Simulation summary

CrSn₂TaO₈ [Immm, orthorhombic] | HSE06 | heat of formation -2.16 eV/atom
Sr2LuSbO6 [C2/m] | LDA (remark: doubtful: it includes the strain energy of another functional's geometry) | heat of formation -3.04 eV/atom
U₂Fe₃Al [P6₃/mmc, hexagonal] | SevenNet-0 (machine-learned potential) (remark: doubtful: it relaxed to a cell whose proportions differ from the given one's by over 8%) | heat of formation -0.30 eV/atom
Sn2FeTe2F2 [P-4m2] | PBEsol | heat of formation -0.87 eV/atom
PbCd₂SeTe₂ [P3m1, trigonal] | PBEsol | heat of formation -0.33 eV/atom
Ba₂IrN₆ [Fm3̄m, cubic] | LDA (remark: doubtful: it includes the strain energy of another functional's geometry) | heat of formation 0.55 eV/atom
KNiSbBr₂Cl₄ [C2, monoclinic] | PET-OMat-S (machine-learned potential) | heat of formation -1.12 eV/atom
HfNbZr₂Ti₄As₄ [Amm2, orthorhombic] | MACE-MPA-0 (machine-learned potential) | heat of formation -0.88 eV/atom
YCoZn₄ [F4̄3m, cubic] | r2SCAN | heat of formation -0.17 eV/atom
W₂CoPd₂Si₄ [P3m1, trigonal] | SOGGA11 | heat of formation 0.09 eV/atom
NaSrHfNbO₆ [F4̄3m, cubic] | PBEsol | heat of formation -2.98 eV/atom
LiSnNO [Pmmn, orthorhombic] | RPA@r2SCAN (remark: doubtful: it includes the strain energy of another functional's geometry) | heat of formation -1.09 eV/atom
In₂GeS₅ [P1, triclinic] | TM (remark: doubtful: it includes the strain energy of another functional's geometry) | heat of formation -0.45 eV/atom
SnPTe3 [P21/m] | PET-MAD-S 1.6 (machine-learned potential) | heat of formation -0.01 eV/atom
In7AlP8 [Amm2] | r2SCAN+D3(BJ) | heat of formation -0.40 eV/atom
TlRuCrO6 [P312] | SOGGA (remark: doubtful) | heat of formation -1.19 eV/atom
TaFe₃ [Fm3̄m, cubic] | r2SCAN | heat of formation -0.01 eV/atom
InGa₃N₄ [R3m, rhombohedral] | PET-OMAD-S (machine-learned potential) | heat of formation -0.40 eV/atom
La₃RuGa [Fmmm, orthorhombic] | r2SCAN-L (remark: doubtful: it includes the strain energy of another functional's geometry) | heat of formation -0.42 eV/atom
CoCu2 [I4/mmm] | MACE-MPA-0 (machine-learned potential) | heat of formation 0.13 eV/atom
Sn₉Ge₃Si₈ [C2, monoclinic] | PBEsol+D3 (remark: doubtful: it includes the strain energy of another functional's geometry) | heat of formation 0.12 eV/atom
LaWN3 [C2/m] | PBEsol | heat of formation -1.02 eV/atom
orthorhombic CaVO₃ [Pnma, orthorhombic] | OFR2 (remark: doubtful: it includes the strain energy of another functional's geometry) | heat of formation -2.89 eV/atom
Ga₃AlBP₅ [R3m, rhombohedral] | PBEsol | heat of formation -0.29 eV/atom
WAu₅ [Cmmm, orthorhombic] | PBEsol | heat of formation 0.34 eV/atom
Ta₅Fe₄Cu [P4/mmm, tetragonal] | HSE06 (remark: doubtful) | heat of formation 0.12 eV/atom
Pu2Au2In [P4/mbm] | PBEsol (remark: not the ground state; doubtful) | heat of formation -0.50 eV/atom
LiVC2O6 [R-3] | RPA@r2SCAN | heat of formation -1.88 eV/atom
LaYO₃ [R3̄, rhombohedral], ordered R3̄ structure with 56% unlike-atom pairs | HSE06 | heat of formation -3.65 eV/atom
Mg₂SiGeO₆ [C2/m, monoclinic] | HSE06 | heat of formation -2.41 eV/atom
CeIn₂ [Cmmm, orthorhombic] | PBEsol | heat of formation -0.37 eV/atom
Pd4In3Sb [Cmmm] | PBEsol | heat of formation -0.28 eV/atom